Computed values

We ran DFT-LDA on RbKO₂ [C2/c] and found that its average electronic part of the relative permittivity is 2.759 and its long-wavelength index of refraction (isotropic average) is 1.661. We ran GGA-PBEsol on HfMoTiN₃ [P3̄m1] (remark: without LO-TO splitting) and found that its highest phonon wavenumber at q = 0 (without LO–TO splitting) is 577 1/cm. When Cd₆S₅Se [R3m] is calculated with HSE06 hybrid DFT, the calculated minimum direct band gap is 1.721 eV. When CsCaP [P4/nmm] (+1% biaxial strain in the (001) plane) is calculated with PET-OMat-S (machine-learned potential), the atomic volume is 35.9 Å3/atom. We ran GGA-PBEsol on Rb₂ZrF₆ [Fm3̄m] and found that its ν_VRH is 0.336, its isotropic aggregate VP is 2.441 km s⁻¹, its polycrystalline transverse sound velocity is 1.213 km s⁻¹ and its Debye temperature (elastic) is 151.9 K. We ran optPBE-vdW on MgScTi [P3m1] and found that its in-plane ρλ product is 18.91 10⁻¹⁶ Ω m² and its product of resistivity and electron mean free path along the c direction is 32.48 10⁻¹⁶ Ω m². When SrPbC4N4S4 [C2] is calculated with HSE06 hybrid DFT, the calculated minimum direct band gap is 3.966 eV. When LaNi₄Sn [Cmmm] is calculated with PET-OMat-S (machine-learned potential), the lowest ω_opt(Γ) (< 0 if imaginary) is 88.86 1/cm. When La₂Hf₂O₇ [C2/m] is calculated with r2SCAN meta-GGA, the mean Hf–neighbor distance (4 nearest neighbors) is 1.982 Å. We ran PET-MAD-S 1.6 (machine-learned potential) on MgPbSSe [P4/mmm] (remark: without LO-TO splitting) and found that its highest phonon wavenumber at q = 0 (without LO–TO splitting) is 184 1/cm. We ran r2SCAN+SOC on HfMo₂Si₂C₅ [P3m1] (on the lattice of TiMo2Si2C5) and found that its D(E) averaged from about 0.2 eV below to about 0.2 eV above EF is 0.332 states/eV per atom. When Ti₅Ir [Cmmm] is calculated with DFT-LDA (remark: doubtful: it includes the strain energy of another functional's geometry), the formation enthalpy is -0.36 eV/atom.